First-principles data

formula & space group & case & method & remark & result \\
\hline
hexagonal TaWSe$_{2}$Te$_{2}$ & P$\bar{6}$m2 & Al$_{W}$, 1/4 substitution & rev-vdW-DF2 & - & energy of substitution 1.5 eV \\
orthorhombic antimony triselenide & Pnma & isolated sheet, 2-layer stack & rSCAN & - & hole effective mass (harmonic mean over directions) 0.718 m_e \\
PbSnO3 & Cmcm & (110) surface, 12.4 Å film & DFT-PBEsol & - & surface energy γ 0.9 J m⁻² \\
YB2C2 & P4/mbm & - & DFT-PBEsol & - & atomic volume 10 Å³/atom \\
orthorhombic CoPtGeSi & Pmc2$_{1}$ & - & MACE-MPA-0 (machine-learned potential) & - & G$_{H}$ 75.58 GPa; modulus of elasticity (Hill average) 198.2 GPa; Poisson's ratio (Hill) 0.311; longitudinal acoustic velocity (polycrystalline average) 5.153 km/s; v$_{t}$ (polycrystal) 2.697 km/s; θ$_{D}$ from the mean sound velocity 371.2 K \\
orthorhombic dimolybdenum carbide & - & (010)-oriented surface, film 6.0 angstroms in thickness & DFT-PBEsol & - & mean distance to the closest neighbouring atom 2.061 angstrom; z$_{max}$ − z$_{min}$ of the slab's atomic positions 4.604 angstrom; shortest nearest-neighbor distance 2.026 angstrom \\
TaCd3 & P4/mmm & Ti substituting for Ta, under +0.5% of biaxial strain in the (001) plane, 1 in 8 & WC & doubtful: it includes the strain energy of another functional's geometry & energy of substitution -1.1 eV \\
rhombohedral Bi$_{2}$Te$_{2}$Se & R$\bar{3}$m & - & PET-MAD-S 1.6+D3(BJ) (machine-learned potential) & - & atomic volume 33 Å³/atom \\
tetragonal TiAu$_{3}$ & I4/mmm & (100)-oriented surface, film 8.5 angstroms in thickness & DFT-PBEsol & doubtful: it includes the strain energy of another functional's geometry & surface energy γ 1.7 J m⁻² \\
rocksalt indium(III) nitride & Fm$\bar{3}$m & (001)-oriented surface, film 7.0 angstroms in thickness & DFT-PBEsol & doubtful & electron work function 4.3 eV \\
tetragonal MoCrAl & I4mm & (110)-oriented surface, film 11.0 angstroms in thickness & PW91 & doubtful: it includes the strain energy of another functional's geometry & surface energy γ 2.2 J m⁻² \\
orthorhombic TiC$_{2}$O$_{6}$ & C222 & - & B3LYP & - & calculated electronic band gap 4.6 eV \\